- singly coordinated O with a dangling bond, bonded to one Si, near the SiO2/Si(001) interface, interface model 2, 3.4 Å into the amorphous SiO2 from interface 2, total charge 0, reaction: O-H + H′2 → O-H′ + HH′: r2SCAN + transition-state theory with a kT/h prefactor (remark: one path at one site in one model; the same calculation in HSE06 missed its lab check) log10 of the zero-point-energy-corrected forward reaction frequency in Hz (s⁻¹) at 125 °C -18.3, log10 of the zero-point-energy-corrected forward reaction frequency in Hz (s⁻¹) at 400 °C -5.3, log10(k_rev/s⁻¹) with zero-point energy correction at 125 °C -18.6, log10(k_rev/s⁻¹) with zero-point energy correction at 400 °C -5.5
- O_3≡Si• defect near the interface of SiO2 on the polar faces of 4H-SiC, 4.6 Å into the amorphous SiO2 from interface 1, the Si face, (0001), of 4H-SiC against SiO2, total charge 0, reaction: Si• + H2O → Si-OH + H: RPBE + transition-state theory with a kT/h prefactor (remark: one path at one site in one model; a higher saddle may be missing; more than one step, with one saddle converged; not checked against measurements) log10 of the zero-point-energy-corrected forward reaction frequency in Hz (s⁻¹) at 125 °C 8.2, log10 of the zero-point-energy-corrected forward reaction frequency in Hz (s⁻¹) at 400 °C 10.3, log10(k_rev/s⁻¹) with zero-point energy correction at 125 °C 2.0, log10(k_rev/s⁻¹) with zero-point energy correction at 400 °C 6.7
- near-interface Si dangling-bond defect (two Ge neighbors, one O neighbor) in HfO2/SiO2/strained Si0.75Ge0.25(001) (lattice-matched in plane to Si), 0.4 Å into the Si0.75Ge0.25 from interface 4, the lower (001) face of Si0.75Ge0.25 against SiO2, total charge 0, reaction: Si-F + H2O → Si-OH + HF: HSE06 + transition-state theory with a kT/h prefactor (remark: one path at one site in one model; the molecule starts bonded to another atom; not checked against measurements) log10 of the zero-point-energy-corrected forward reaction frequency in Hz (s⁻¹) at 125 °C -16.8, log10 of the zero-point-energy-corrected forward reaction frequency in Hz (s⁻¹) at 400 °C -4.4
- a Si dangling bond (backed by three Si) near the interface of HfO2/SiO2 on Si(001), 0.6 Å into the Si from interface 4, the lower (001) face of Si against SiO2, total charge 0, reaction: Si-H → bare Si + H on a nearby anion: RPBE + transition-state theory with a kT/h prefactor (remark: one path at one site in one model; the same calculation in HSE06 missed its lab check) log10 of the zero-point-energy-corrected forward reaction frequency in Hz (s⁻¹) at 125 °C -14.0, log10 of the zero-point-energy-corrected forward reaction frequency in Hz (s⁻¹) at 400 °C -2.8